Computed values

Task: estimate the r²SCAN on HSE06 geometries result for the magnesium–hydrogen complex (Mg_Al–H_i) in theta-Al2O3 (charge -1, spin 1/2, on the Al site with 6 O at a mean 1.93 Å, about C1 symmetry, nucleus: O with 3 Al at 1.79 to 1.95 Å and 1 Mg at 2.07 Å, 2.3 Å from the atom with the most spin) (remark: this charge is never the stable one; in a test radical the isotropic part was over 25% off the all-electron value).
Answer: ¹⁷O isotropic hyperfine coupling constant -32.2 MHz and A_dip(¹⁷O) (A∥ = A_iso + 2A_dip) -5.74 MHz